DFT results

- amorphous Nb2O5, one Kr atom, at one cell's lowest site, centred 2.6 Å from the nearest atom of the undisturbed glass, closest contact Kr to O 2.81 Å, at rest: r2SCAN+rVV10 (remark: a learned potential made the glass) q<sub>Bader</sub>(Kr) 0.02 e, displacement of the most displaced atom of the amorphous host 0.25 Å, glass strain energy 0.24 eV
- a-Zr<sub>2</sub>Al<sub>2</sub>O<sub>7</sub>, one Kr atom, at one cell's bottleneck, centred 1.89 Å from the nearest atom of the undisturbed glass, closest contact Kr to O 2.47 Å, at the transition state: r2SCAN+rVV10 (remark: a learned potential made the glass; bonds of the glass change; a lower path may be missing) q<sub>Bader</sub>(Kr) -0.04 e, displacement of the most displaced atom of the amorphous host 1.24 Å, glass strain energy 3.51 eV, host distortion energy retained after the gas is removed 0.81 eV